DFT results

La3Sb2Te [Immm], element: Sb
functional: r2SCAN+rVV10
site-to-site spread in ¹²¹Sb Mössbauer isomer shift (max − min): 0.00 mm/s
¹²¹Sb quadrupole coupling constant: 0.50 mm/s